HSE06 (partly with r2SCAN force constants) + T-matrix and Boltzmann transport predicts that an interstitial Li atom (Liᵢ) in ZnInGaO₄ (IGZO) (R3m) (ordered host, 1×10²⁰ defects per cm³ in charge state +1, excluding free-carrier scattering) (remark: the same calculation in r2SCAN missed its lab check on dopants that give free carriers; the defect's scattering is probably a little low; the real, disordered material conducts heat much less well) has an average rate of phonon scattering by defects at 0.5 THz from bond-stiffness changes alone of 0.011 ns⁻¹, an average rate of phonon scattering by defects at 1 THz from bond-stiffness changes alone of 0.18 ns⁻¹, an average rate of phonon scattering by defects at 1.5 THz from bond-stiffness changes alone of 1.0 ns⁻¹, an average rate of phonon scattering by defects at 2 THz from bond-stiffness changes alone of 3.4 ns⁻¹, an average rate of phonon scattering by defects at 3 THz from bond-stiffness changes alone of 41 ns⁻¹ and an average rate of phonon scattering by defects at 4 THz from bond-stiffness changes alone of 55 ns⁻¹.

HSE06 on r2SCAN geometries predicts that an H atom (neighbours Ga at 2.18 Å (which has 4 O); nearest O at 2.46 and 2.51 Å) with the most spin in its sphere at interstitial H (charge 0; as H on metal; nearest metals Ga at 2.2 Å, Ga at 2.9 Å, In at 3.1 Å, Ga at 3.3 Å and Ga at 3.3 Å) in amorphous In-Ga oxide (In:Ga = 1:5) (remark: a learned potential made the glass; the structure isn't a minimum in HSE06; this form is never the stable one in HSE06) has a s-projected atomic spin population (PAW sphere) of 0.357 electrons.

DLPNO-CCSD(T)/CBS//B3LYP-D4 plus ωB97M-V/SMD solvation predicts that aq. HO₂⁻ oxidation of Si(OH)₃-SiH₃ (Si-Si bond, Si cluster model) (extra explicit H2O: 3, etchant: 1 mol/L, reaction type: multistep oxidation) (remark: this method missed its lab check) has a G(reactant complex) − G(separated reactants) at 25 °C of -9.4 kJ/mol, a Gibbs free energy of the first transition state (Si-O bond formation) relative to the separated reactants at 25 °C of 18.4 kJ/mol, a G(adduct intermediate) − G(separated reactants) at 25 °C of 0.8 kJ/mol, a ΔG(TS2) vs. separated reactants (Si–O formation, Si–Si and O–O scission, H transfer, 25 °C) of 13.3 kJ/mol and a Gibbs energy ΔG of the post-reactive complex relative to the reactants at infinite separation (25 °C) of -569.0 kJ/mol.

PBE0-D3(BJ) gives gaseous WCl5(OtBu) a r_min(W–Cl), centre to ligand of 2.296 angstrom, a maximum W-Cl distance between the central atom and its ligands of 2.323 angstrom, a W-L bond length (L bound through O) of 1.788 angstrom, an IAO atomic charge at the W centre of 1.48 e and a q_Bader(W), central atom of 2.75 e.

r2SCAN+rVV10//rev-vdW-DF2 gives the (110) surface of Mo5Si3 (I4/mcm) (outer planes as cut: Mo2/Si/Mo2/Si2 at depths of 0.0/0.9/1.0/2.1 Å, axes: 9.7 × 9.7 × 4.9 Å) (remark: not checked against measurements) an E_surf (at mid-range chemical potentials) of 3.6 J m-2.

PBEsol on rescaled r2SCAN geometries predicts that a free-standing 0.47 nm diameter [010] nanowire of Ni2Si (Pnma) (6 atoms per repeat, as Ni4Si2) has a N(EF) of 0.526 states/(eV atom).

r2SCAN-D4//ωB97X-D3(BJ) gives dissociative electron attachment to gas-phase TaF₃Cl yielding Cl⁻ and TaF₃ (remark: not checked against measurements) a thermochemical onset at 0 K of 0.86 eV.

HISS + transition-state theory with a kT/h prefactor predicts that an O vacancy near the interface of amorphous HfO2 on amorphous Al2O3 (0.1 Å into the amorphous Al2O3 from interface 1, total charge +2, reaction: H in the O vacancy + H on a nearby anion → the vacancy + H2) (remark: one path at one site in one model; not checked against measurements) has a log10 of the ZPE-corrected forward rate constant in s⁻¹ at 125 °C of 8.1, a log10 of the ZPE-corrected forward rate constant in s⁻¹ at 400 °C of 10.3, a base-10 logarithm of the reverse rate constant (s⁻¹) including zero-point energy at 125 °C of -4.9 and a base-10 logarithm of the reverse rate constant (s⁻¹) including zero-point energy at 400 °C of 2.6.

ωB97M-V//ωB97X-D3(BJ) predicts that the gas-phase ion-pair formation e⁻ + RuI2(CO)2 → RuI2(CO)⁻ + CO⁺ + e⁻ (remark: not checked against measurements) has a thermochemical onset at 0 K of 12.47 eV.

r²SCAN gives an O atom (bonded to 2 Ga and 1 Zn; 2.34 Å from the defect) at an O vacancy (charge +2; the missing O was bonded to 2 In and 2 Zn; nearest metals Zn at 1.8 Å, Zn at 2.1 Å, In at 2.3 Å, In at 2.7 Å and Ga at 3.3 Å) in amorphous indium gallium zinc oxide with an atomic ratio of In:Ga:Zn = 2:1:1 (remark: not checked against measurements; a learned potential made the glass; includes a lasting rearrangement of the glass; without the cell's charged background, about 0.2 eV higher per unit of positive charge; with the core hole its sign may differ) an O 1s XPS binding energy shift (initial-state approximation) referenced to the mean of all O sites in the defect-free film of 0.28 eV and a defect-induced initial-state shift in the O 1s binding energy of the same atom of 0.21 eV.

HSE06-D3(BJ)//r2SCAN+rVV10 gives the etch step *HfF3 + HF(g) → *HfF3-F + H (on 1 O) (HF splitting its H-F bond; once the site has reacted with 3 HF) on amorphous HfO₂ with an unpassivated surface (1.19 nm^2 surface supercell) (remark: not checked against measurements; a higher saddle may lie on the way; a lower path may exist; one patch of a glass that a learned potential made; other bonds change too; the product isn't quite the equation's) an activation barrier in the reverse direction of 0.69 eV.

rev-vdW-DF2 predicts that the surface dissociation step Al(CH₃)₂F* + * → Al(CH₃)₂* + F* on Al/Co-terminated CoAl(110) (remark: this method missed its lab check) has an energy barrier for the surface reaction from the adsorbed initial state of 0.50 eV and an ETS relative to the gas-phase reactant of -0.75 eV.

r²SCAN predicts that an O atom (bonded to 2 Ga and 1 Zn; 3.22 Å from the defect) at an O vacancy (charge +2; the missing O was bonded to 1 In and 2 Ga; nearest metals Ga at 2.3 Å, In at 2.3 Å, Ga at 2.8 Å, Ga at 3.2 Å and Ga at 3.2 Å) in amorphous indium gallium zinc oxide with an atomic ratio of In:Ga:Zn = 1:3:2 (remark: such values missed their lab check; a learned potential made the glass; the sign means little, as η is near 1) has a nuclear quadrupole coupling constant C_Q of ¹⁷O of 3.96 MHz and a quadrupolar asymmetry parameter ηQ of 0.93.

transition-state theory on RPBE-D3(0) on r2SCAN+rVV10 geometries gives one Br atom on free-standing graphene with a six-atom hole (one ring) whose 6 rim atoms are replaced by N (remark: not checked against measurements; may not be converged; the atom probably desorbs more easily than it passes; rough, by a factor of ten or more; no tunnelling) a log10 of the rate constant in s⁻¹ for crossing the barrier through the sheet from the landing site at 25 °C of -0.3 and a log10 of the rate constant in s⁻¹ for crossing the barrier through the sheet from the landing site at 400 °C of 6.6.

DD-r2SCAN gives the B–B complex (B_C–B_C) in 3C-carborundum (F4̄3m) (energetically preferred configuration in each charge state) (remark: not checked against measurements) a lowest principal value of the elastic dipole tensor for q = -1, EF = E_VBM (positive = expansive) of 6.2 eV, a middle eigenvalue of the elastic dipole tensor, charge state -1, EF at the valence band maximum (positive for lattice expansion) of 18.6 eV and a largest elastic dipole eigenvalue at charge -1, Fermi energy at the valence-band maximum (positive if the lattice expands) of 18.6 eV.

transition-state theory on HSE06-D3(BJ)//r2SCAN+rVV10 gives MoO2Cl2 adsorbed on a full inhibitor layer of chlorotrimethylsilane (bound by SiMe3Cl + H* → SiC3H9* + HCl; 2.7 per nm²) on a-Al₂O₃ with an OH site density of 7.2 sites/nm² (1.11 nm² slab cell, gas phase at 10 Pa) (remark: not checked against measurements; one patch of a glass that a learned potential made; the slab has a lower form; with estimated vibrations) a log10(equilibrium coverage) of the molecularly adsorbed species at 400 °C, as a fraction of sites and with reactions neglected of -8.7.